* Ta4CO3 [Pm-3m]: r2SCAN meta-GGA (remark: doubtful: the cell and its end members may not have kept one structure) mixing energy relative to TaC and TaO in the Fm-3m structure -38.16 meV/atom
* C3 O1 Ta4 [Pm-3m]: DFT (PBEsol) (remark: doubtful: the cell and its end members may not have kept one structure) mixing energy relative to TaC and TaO in the Fm-3m structure -43.44 meV/atom